At the HSEsol level, N substituting for Ge in diamond-cubic Ge (space group Fd-3m) (6.25% N) (remark: doubtful) shows a net magnetic moment of the simulation cell (spin only) of 0.246 Bohr magnetons and a largest atomic spin magnetic moment of 0.019 Bohr magnetons.
At the GGA-PBEsol level, the Ga_Mg defect in CaMgS2 (space group R-3m) (substituted fraction x = 1/7) shows a net magnetic moment of the simulation cell (spin only) of 1 Bohr magnetons and a largest atomic spin magnetic moment of 0.340 Bohr magnetons.
At the r²SCAN level, the Pb_Ag defect in CsAgO (space group I4/mmm) (25% Pb-doped) shows a net magnetic moment of the simulation cell (spin only) of 1 Bohr magnetons and a largest atomic spin magnetic moment of 0.372 Bohr magnetons.
According to GGA-PBE, Sb substituting for Mn in MnHfO3 (space group R3c) (1 in 8) (remark: doubtful: the moment doesn't fit the electron count, so bands are partly filled on this k-mesh) has a net magnetic moment of the simulation cell (spin only) of 4.665 Bohr magnetons and a largest atomic spin magnetic moment of 4.328 Bohr magnetons.
At the PBE+D3(BJ) level, Hg substituting for In (site 1 of 3) in In3GaS4 (space group P3m1) (1 in 12) (remark: doubtful: the moment doesn't fit the electron count, so bands are partly filled on this k-mesh) shows a net magnetic moment of the simulation cell (spin only) of 0.555 Bohr magnetons and a largest atomic spin magnetic moment of 0.034 Bohr magnetons.
According to GGA-PBEsol, a neutral Ni-on-Te antisite in NiTe2 (space group Pa-3) (24-atom cell) (remark: doubtful: the moment doesn't fit the electron count, so bands are partly filled on this k-mesh) has a net magnetic moment of the simulation cell (spin only) of 0.881 Bohr magnetons and a largest atomic spin magnetic moment of 0.449 Bohr magnetons.
According to r²SCAN, the Al_Si defect in TiSiO4 (space group F-43m) (25% Al-doped) has a net magnetic moment of the simulation cell (spin only) of 1 Bohr magnetons and a largest atomic spin magnetic moment of 0.100 Bohr magnetons.
At the r²SCAN level, the Si_N defect in Ca2NCl (space group R-3m) (substituted fraction x = 1/7) shows a net magnetic moment of the simulation cell (spin only) of 1 Bohr magnetons and a largest atomic spin magnetic moment of 0.343 Bohr magnetons.
At the DFT-LDA level, the neutral Vac_Mo defect (next to 6 Se) in MoSeS (space group P-3m1) (36 atoms/cell) (remark: doubtful) shows a net magnetic moment of the simulation cell (spin only) of 0.272 Bohr magnetons and a largest atomic spin magnetic moment of 0.045 Bohr magnetons.
At the HSEsol level, the P_O defect (next to 2 Ti) in Y3TiO6 (space group P-62m) (16.7% P-doped) shows a net magnetic moment of the simulation cell (spin only) of 0.000 Bohr magnetons and a largest atomic spin magnetic moment of 0.000 Bohr magnetons.
According to r²SCAN, the neutral Vac_F defect in cubic K2SiF6 (space group Fm-3m) (36 atoms/cell) has a net magnetic moment of the simulation cell (spin only) of 1 Bohr magnetons and a largest atomic spin magnetic moment of 0.093 Bohr magnetons.
According to GGA-PBE, the N_O defect (site 2 of 2) in Sr2Co2O5 (space group P4/mmm) (20% N-doped) has a net magnetic moment of the simulation cell (spin only) of 4.311 Bohr magnetons and a largest atomic spin magnetic moment of 1.763 Bohr magnetons.